Computed values

Within the learned potential PET-MAD, at its own relaxed structure and not DFT's, monoclinic KPd5B2 in P2/c, monoclinic is found to have a MLIP-relaxed volume of 15.38 Å3/atom, a MLIP formation energy (MLIP-relaxed structures) of -0.132 eV atom⁻¹ and a MLIP energy above competing phases (MLIP-relaxed structures) of 121 meV atom⁻¹.